First-principles data

| Crystal | Symmetry | Case | Theory | Average Si–In bond length (4 bonds of the defect Si, 64-site supercell, single k-point) [Å] |
|---|---|---|---|---|
| zincblende indium(III) phosphide | #216 | substitutional silicon impurity at the phosphorus site, -1 charge state, T_d symmetry | RPBE at r2SCAN's lattice | 2.530 |